compound, space group, system, method, remark, result
diffusion of the pair of substitutional Mg and a vacancy on Al sites along the coincidence interface of Al3Sc(111) with O-terminated α-quartz SiO2(0001), -, "matched at 3:4 surface cells, rotated by 30°, SiO2 strained by 1.7% and 1.7%", RPBE, the same calculation in r2SCAN missed its lab check; an idealized interface; a lower structure may exist, segregation energy from the same defect in bulk Al3Sc (negative if bound) -2.86 eV
Ge (germanium), -, "substitutional mercury, at the measured lattice, charge 0, spin 1, about C3v symmetry, nucleus: Ge with 3 Ge at 2.42 to 2.44 Å and 1 Hg at 2.57 Å, 2.57 Å from the atom with the most spin, mean of 3 alike", hybrid DFT (HSE06), the ground state is unsure; probably depends on the cell's size; sensitive to the k-mesh; the isotropic part lacks core polarization, principal ⁷³Ge hyperfine value (smallest in size) -6.38 MHz; principal ⁷³Ge hyperfine value (middle in size) -6.87 MHz; principal ⁷³Ge hyperfine value (largest in size) -22.3 MHz
"α-Al2O3(0001), hydroxylated, 15.3 bridging OH groups/nm²", -, "reaction O-H* + O-SiH(NMe2)2* → (O)2SiH(NMe2)* + HNMe2 (later ligand exchange; following O-H* + SiH(NMe2)3 → O-SiH(NMe2)2* + HNMe2; the grafted Si is bonded to one O of the surface), 1.37 nm² cell", RPBE//r2SCAN+rVV10, r2SCAN+rVV10 missed its lab check on barriers; a higher saddle may lie on the way; a lower path may exist; other bonds change too; the by-product is still bonded, reverse barrier (from the adsorbed products) 0.58 eV
InAlP2, "P-4m2, no. 115", vanadium replacing indium, hybrid DFT (HSE06), -, "distance from the V atom to its nearest neighbour, P (charge 0) 2.41 Å; displacement of the V atom from the lattice site (charge 0) 0.01 Å; distance from the V atom to its nearest neighbour, P (charge -1) 2.45 Å; displacement of the V atom from the lattice site (charge -1) 0.06 Å"
amorphous oxide of In and Zn in the atomic ratio 2:1, -, "In atom (bonded to 6 O; 2.83 Å from the defect) at an O vacancy holding two H (charge +2; as one H on metal and a hydroxyl; the missing O was bonded to 4 In; nearest metals In at 2.1 Å, In at 2.3 Å, In at 2.3 Å, In at 2.7 Å and Zn at 3.7 Å)", LAK on r2SCAN geometries, "such values missed their lab check, which had only other elements; a learned potential made the glass", quadrupole coupling C_Q of ¹¹⁵In -209 MHz
reaction CoCp(CO)2* → Co(CO)2* + (Cp)* on Si-terminated CoSi2(111) precovered with 16.1 Si per nm², -, 1.49 nm² cell, harmonic transition-state theory on RPBE//rev-vdW-DF2, "DFT didn't follow the whole path; may be too fast, as any rise to the separated fragments isn't counted; the reactant is unbound in this method, so this means little", log10 of the forward rate constant in s⁻¹ (200 °C) 8.5; log10 of the forward rate constant in s⁻¹ (300 °C) 9.2; log10 of the forward rate constant in s⁻¹ (400 °C) 9.7
a-GeS2, -, "reaction S-S + CH3OH → S-OCH3 + H-S of one molecule with one S-S bond, at one 2.05 Å bond picked as typical, with the attacked S bonded to 1 S and 1 Ge, and the leaving S to 1 S and 1 Ge at an angle of 93° to the bond", transition-state theory on r2SCAN+rVV10, not checked against measurements; a learned potential made the glass; the highest of 2 saddles; no tunnelling or back reaction, "log10 of the prefactor in s⁻¹ (including the zero-point term, 25 °C) 14.7; log10 of the rate constant in s⁻¹ (once the molecule is beside the bond, 400 °C) -4.8; log10 of the rate per bond in s⁻¹ (in equilibrium with the gas at 1 bar, 400 °C) -11.3; log10 of the prefactor in s⁻¹ (including the zero-point term, 400 °C) 13.8; log10 of the rate constant in s⁻¹ (once the molecule is beside the bond, 900 °C) 2.9; log10 of the rate per bond in s⁻¹ (in equilibrium with the gas at 1 bar, 900 °C) -4.3"
Co (cobalt), "P63/mmc, no. 194", "[-12-10] step on the (10-10) surface, unreconstructed, terrace ending in a close pair of planes, one layer high, from the vicinal (20-21) surface with terraces 7.9 Å wide, second lowest-energy edge termination in PBEsol, whose least coordinated atom is Co with 6 neighbours, for the Co atom with 8 neighbours within 2.92 Å", DFT-PBEsol, -, outward displacement from the bulk site (normal to the vicinal surface) -0.06 Å; mean change in its bond lengths from the bulk -1.2 %; centre of its occupied d states (relative to the Fermi level) -2.07 eV; atomic magnetic moment 1.78 μB
clean RuO2(110) surface, -, "ordered monolayer of the amine C4H11N (R-NH2 → RNH2*, R = butyl), 2.55 molecules per nm², 1 per cell", rev-vdW-DF2, "this kind of calculation missed its lab check; r2SCAN+rVV10's magnetism here may be an artefact; without spin, though the layer may be magnetic", "monolayer thickness (from the uncoated surface's top atom to the molecules', not counting H) 2.9 Å"
β-gallium(III) oxide, "C2/m, no. 12", "beryllium replacing gallium paired with interstitial hydrogen, charge +1, spin 1/2, on the Ga site with 4 O at a mean 1.84 Å, about C1 symmetry, nucleus: Ga with 4 O at 1.81 to 1.93 Å, 1.93 Å from the atom with the most spin", hybrid DFT (HSE06), -, quadrupole coupling eQVzz/h of ⁶⁹Ga 30.7 MHz; field-gradient asymmetry η 0.84; net spin on the atom (in its Voronoi cell) -0.007 electrons; net s spin on the atom (in its PAW sphere) -0.004 electrons; net p spin on the atom (in its PAW sphere) -0.009 electrons; net d spin on the atom (in its PAW sphere) 0.003 electrons
bare Cu(100) slab, -, "surface Cu atom (bonded to 8 Cu, and to Al of the adsorbate; level with the adsorbate-free surface's top heavy atom; one of 3 alike) beside the adsorbed product of the step AlMe3 → AlMe2* + Me*, coverage 0.99 per nm²", PBEsol ΔSCF on r2SCAN+rVV10 geometries, "its lab check passed, but had no case like this; the product may have lower forms", "core-level Cu 2p3/2 binding energy (from the Fermi level, calibrated to one measured line) 932.76 eV; core-level Cu 2p3/2 binding-energy shift (relative to the substrate's own line) -0.05 eV"
amorphous oxide of In and Ga in the atomic ratio 1:2, -, "O atom (bonded to 3 Ga; 3.75 Å from the defect) at interstitial H (charge -1; as a hydroxyl; nearest metals Ga at 2.4 Å, Ga at 2.6 Å, In at 2.7 Å, Ga at 2.9 Å and In at 2.9 Å)", DFT (r2SCAN), "such values missed their lab check; a learned potential made the glass; metals trap two of the electrons, and in HSE06 such forms are almost never as stable as charge +1; includes a lasting rearrangement of the glass", quadrupole coupling C_Q of ¹⁷O 7.12 MHz; field-gradient asymmetry η 0.31
surface step H2* → 2 H* over mixed Al/Rh-terminated RhAl(110) carrying 3.0 N(CH3)2 per nm², -, 1.01 nm² cell, r2SCAN+rVV10//rev-vdW-DF2, the same calculation in rev-vdW-DF2 missed its lab check on clean surfaces' barriers; it may split as it lands; the top lies below the separated reactants or products, activation barrier from the adsorbed reactant -0.01 eV
amorphous InGaZnO4 with a surface OH density of 6.9 nm⁻², -, "N atom (in C7H12NOZr; bonded to 2 C and Zr, and to Ga of the surface) of the adsorbed product of the step O-Zr(C5H5)(NMe2)2* + H2O → O-Zr(C5H5)(NMe2)(OH)* + HNMe2 (earlier: ZrCp(NMe2)3 binds at O-H and loses NMe2 as HNMe2), coverage 0.86 per nm²", HSE06 ΔSCF on r2SCAN+rVV10 geometries, "not checked against measurements; one small patch, and a learned potential made the glass; the surface is metastable, as it has a lower form; the product may have lower forms", "core-level N 1s binding-energy shift (relative to N bonded to 2 C and Zr in gaseous ZrCp(NMe2)3, a mean over 3 such atoms) 0.66 eV"
gas-phase ion-pair formation e⁻ + W(NtBu)2(NMe2)2 → W(NtBu)2(NMe2)⁻ + NMe2⁺ (rearranged) + e⁻, -, -, ωB97M-V//ωB97X-D3(BJ), not checked against measurements; far from the other functionals, thermochemical threshold energy at 0 K 8.10 eV
a-La2O3, -, "reaction La-O + NH3 → La-NH2 + H-O of one molecule with one La-O bond, at one 2.34 Å bond picked as typical, with the attacked La bonded to 7 O, and the leaving O to 4 La at angles of 96°, 102° and 102° to the bond, in the product", r2SCAN+rVV10, a learned potential made the glass; other bonds change too; the attacked bond doesn't fully break, Bader charge of the attacked La 2.08 e; Bader charge of the leaving O -1.42 e; Bader charge of the molecule's N -1.38 e; Bader charge of the transferred H 0.62 e
reaction MoH2Cp2* → MoHCp2* + H* on Mo(110) precovered with 10.3 CO per nm², -, 1.75 nm² cell, harmonic transition-state theory on RPBE//rev-vdW-DF2, "any barrier to entering the layer is left out; may be too fast, as any rise to the separated fragments isn't counted", "log10 of the reaction probability per collision from the gas (300 °C, if the layer doesn't block it) -32.7"
second intermediate in the aqueous cleavage of the Ge-Ge bond of GeH(OH)2-GeH3 (a cluster model of germanium) by water (helped by NH3), -, "3 further explicit waters, etchant at 1 mol/L, associative path; at this point: with the bond broken and a new group on the center", B3LYP-D4/C-PCM, -, Ge-Ge distance (bond to the leaving group) 4.325 Å
amorphous oxide of Ga and Zn in the atomic ratio 5:1, -, "O atom (bonded to 3 Ga at 1.84 to 1.89 Å), defect-free, quenched sample 5", DFT (r2SCAN), such values missed their lab check; a learned potential made the glass, quadrupole coupling C_Q of ¹⁷O 4.85 MHz; field-gradient asymmetry η 0.02
ScF3(100) at its sixfold site, -, "reaction Sc(PMe3)2* + 3 F* → Sc vacancy + ScF3(PMe3)2(g) at a top Sc atom (originally bonded to 6 F), 1.62 nm² cell", r2SCAN+rVV10, not checked against measurements; a state may be metastable; includes a rearrangement of the surface; the vacancy's form may be peculiar to r2SCAN+rVV10, desorption energy of the etch product 3.65 eV
GaN (gallium nitride), -, "lithium replacing gallium paired with magnesium replacing gallium, charge -1, C1 but nearly Cs symmetry", PBEsol at r2SCAN's lattice, -, mean distance from Li to 2 N neighbours (for the defect's Li) 2.002 Å
HfZrO4 (HZO), "Pc, no. 7", "lanthanum replacing zirconium paired with tungsten replacing hafnium, polar orthorhombic phase, Hf and Zr in alternate (001) planes, charge -3, spin 1, about C1 symmetry, nucleus: O with 2 Zr at 2.00 to 2.10 Å and 1 W at 2.07 Å, 2.07 Å from the atom with the most spin", hybrid DFT (HSE06), "the sign means little, as η is near 1", quadrupole coupling eQVzz/h of ¹⁷O 1.86 MHz; field-gradient asymmetry η 0.98
single platinum adatom on a pseudomorphic ruthenium monolayer on platinum (111), -, -, transition-state theory on RPBE with PBEsol's prefactor, not checked against measurements; the added element's arrangement is assumed, rate per path of hopping in the easiest direction (25 °C) 62000 s⁻¹; rate per path of hopping in the easiest direction (100 °C) 2.1e+06 s⁻¹; rate per path of hopping in the easiest direction (250 °C) 1.1e+08 s⁻¹; rate per path of hopping in the easiest direction (400 °C) 1e+09 s⁻¹
NbC, Fm-3m, "Zr migration by the vacancy mechanism, on Nb's site, paired with a vacancy of Nb", optB86b-vdW on r2SCAN geometries, not checked against measurements; activation energies built on it missed their lab check, migration barrier (in all three dimensions) 5.11 eV; top of the highest hop in which the guest moves (above the lowest guest-vacancy pair) 5.05 eV